Simulation summary

1T-niobium(IV) selenide in P-3m1, no. 164 was studied in rev-vdW-DF2, where its mass density equals 6.43 g/cc, its E_hull (compound itself excluded from the hull) equals 28 meV/atom and its total DOS at the Fermi energy equals 0.58 per eV per atom. Measurements on NbSe2 (P63/mmc) find a density of 6.28 g/cm³.
A (010) slab of monoclinic Ti19N21 in Cm, no. 8 was studied in r2SCAN, where its surface energy γ equals 1.4 J m-2.